rev-vdW-DF2 run on the reaction CH3CH2OH* → CH3CH2O* + H* on Mo(110) precovered with 10.7 CO per nm², 1.12 nm² cell (remark: not checked against measurements) finished: ΔE of reaction with adsorbates at infinite separation = -1.03 eV
r2SCAN+rVV10//rev-vdW-DF2 run on the reaction CH3CH2OH* → CH2CH2OH* + H* on Ru(0001) precovered with 2.5 acac per nm², 1.59 nm² cell, acac: acetylacetonate (remark: not checked against measurements) finished: ΔE of reaction with adsorbates at infinite separation = 0.37 eV
RPBE//r2SCAN+rVV10 run on α-cristobalite SiO₂(101) surface with 4.9 single silanol groups/nm², reaction O-GaMe2* + glycol → O-GaMe(OCH2CH2OH)* + CH4 (co-reactant's ligand exchange; following O-H* + GaMe3 → O-GaMe2* + CH4; the grafted Ga is bonded to one O and one OH of the surface), 1.63 nm² cell (remark: not checked against measurements) finished: net energy change from isolated reactants to isolated products = -0.72 eV, ΔE from infinitely separated reactants to infinitely separated products for the best of the sites tested = -1.07 eV, reaction energy from isolated reactants to adsorbed products (before desorption) = -0.54 eV, energy change on desorption of the product molecule (adsorbed → gas) = -0.18 eV
RPBE//rev-vdW-DF2 run on the reaction Ni(tmeda)Cl2* + Al(N(CH3)2)2* → Ni(tmeda)Cl* + Al(N(CH3)2)2Cl* on Al-terminated Ni2Al3(10-11), tmeda: tetramethylethylenediamine (remark: this method puts whole depositions too far uphill) finished: ΔE of reaction with adsorbates at infinite separation = -1.13 eV
r2SCAN+rVV10//rev-vdW-DF2 run on reaction ZrI₄* + AlH₃* → AlH₃I* + ZrI₃* on D0₂₃-structured ZrAl₃(110) with Al termination (remark: this method puts whole depositions too far uphill) finished: ΔE of reaction with adsorbates at infinite separation = 0.46 eV
r2SCAN+rVV10//rev-vdW-DF2 run on reaction Pt(CH3)3(Cp)* + O* → Pt(CH3)3* + cyclo[CH(O)CHCHCHCH]* on Pt(111) (remark: this method puts whole depositions too far uphill) finished: ΔE of reaction with adsorbates at infinite separation = -2.37 eV
RPBE//rev-vdW-DF2 run on reaction HfI₄* + SiI₃* → HfI₃* + SiI₄* on Si-terminated HfSi(210) (axes b < c < a) (remark: this method puts whole depositions too far uphill; an adsorbate has partly split; a pose with a barely broken bond is lower) finished: ΔE of reaction with adsorbates at infinite separation = 0.73 eV
r2SCAN+rVV10//rev-vdW-DF2 run on the reaction Ir(chd)* → Ir* + chd* on Ir(100), chd: 1,3-cyclohexadiene (remark: this method puts whole depositions too far uphill) finished: ΔE of reaction with adsorbates at infinite separation = -0.12 eV
r2SCAN+rVV10//rev-vdW-DF2 run on dissociation of adsorbed HCOO into adsorbed HCO and O on Rh(100) (remark: not checked against measurements) finished: ΔE of reaction with adsorbates at infinite separation = -0.17 eV
optB88-vdW//rev-vdW-DF2 run on the reaction Si2H6* → SiH3SiH2* + H* on Si-terminated IrSi(011) (axes b < a < c) precovered with 8.9 Cl per nm², 1.57 nm² cell (remark: not checked against measurements) finished: ΔE of reaction with adsorbates at infinite separation = -1.12 eV
r2SCAN+rVV10//rev-vdW-DF2 run on surface reaction CH₃CH(CH₃)NCHCH₃_ads → CH₃CH(CH₃)NCCH₃_ads + H_ads on NiSi(010) terminated by both Ni and Si atoms (axis convention b < a < c) (remark: not checked against measurements) finished: ΔE of reaction with adsorbates at infinite separation = -0.09 eV
RPBE//rev-vdW-DF2 run on the reaction Co(CH2CHCH2)(CO)3* → Co(CH2CHCH2)(CO)2* + CO* on Co(0001) (remark: this method puts whole depositions too far uphill; a ligand is bound by another atom than usual) finished: ΔE of reaction with adsorbates at infinite separation = -0.55 eV
rev-vdW-DF2 run on H loss from adsorbed Si₃H₈ to give SiH₃SiH₂SiH₂* and H* on the Co/Si termination of CoSi(100) after preadsorption of 3.4 CH₂CHCH₂/nm², 1.17 nm² cell (remark: not checked against measurements; the layer rearranges into a higher form than its reference, and a lower one may exist; it may split as it lands) finished: ΔE of reaction with adsorbates at infinite separation = 0.04 eV
HSE06-D3(BJ)//r2SCAN+rVV10 run on α-phase Al₂O₃(0001) surface after hydroxylation, with an areal density of bridging OH of 15.3 nm⁻², reaction O-H* + O-AlMe(OiPr)* → (O)2Al(OiPr)* + CH4 (later ligand exchange; following O-H* + AlMe2(OiPr) → O-AlMe(OiPr)* + CH4; the grafted Al is bonded to one O and one OH of the surface), 1.37 nm² cell (remark: not checked against measurements) finished: reaction energy to separated products at the most favourable site found = -1.30 eV
optB88-vdW//rev-vdW-DF2 run on formation of SiN(CH₃)₂* and an adsorbed bromine atom from SiBrN(CH₃)₂* on silicon-terminated C49-type TiSi₂(021) (Miller indices for a < c < b) (remark: not checked against measurements) finished: ΔE of reaction with adsorbates at infinite separation = -0.47 eV
optB88-vdW//rev-vdW-DF2 run on reaction HfH(cyclo[CCHCHCHCH])Cp(NH)Cl* → Hf(cyclo[CCHCHCHCH])Cp(NH)Cl* + H* on Hf/N-terminated HfN(100) (remark: this method puts whole depositions too far uphill) finished: ΔE of reaction with adsorbates at infinite separation = 0.72 eV